First-principles data

Ba2OsP2 (I4/mmm), at 1 GPa by TM -> DOS near E_F (about ±0.2 eV) 0.429 states/eV per atom, spin polarization P close to the Fermi level -44.88 %, largest atomic spin magnetic moment 0.294 μB
NaAu₃GeTe₄ (P-43m) by HSE06 (remark: doubtful) -> DOS near E_F (about ±0.2 eV) 0.597 states/eV per atom
NiAs-type AlAs (P63/mmc), -1% uniaxial strain along [0001] by r²SCAN -> DOS near E_F (about ±0.2 eV) 0.135 states/eV per atom, E_strained − E_unstrained 0.767 meV per atom, uniaxial stress σ (positive in tension) -1.582 GPa
Ba₂InSbP (P2₁/m) by PBEsol -> DOS near E_F (about ±0.2 eV) 0.464 states/eV per atom